a free-standing (101) film of 8 cation layers cut from polar orthorhombic (Pca21) HfO2, polar axis c, with 1 × (NH2⁻ added on the positive face and H⁺ added on the negative face) per 36 Å² cell | r2SCAN+rVV10 (remark: not checked against measurements) | surface stress f_xx (x along the 5.01 Å cell edge, tensile > 0): 0.12 N/m | tension-positive surface stress at right angles to the cell's 5.01 Å side: 5.16 N/m | magnitude of the surface shear stress along the 5.01 Å cell edge: 1.20 N/m